First-principles data

PET-OMat-S (machine-learned potential) run on intermetallic Sc2HfGa5 in I4mm (remark: without LO-TO splitting) finished: highest phonon wavenumber at q = 0 (without LO–TO splitting) = 257 1/cm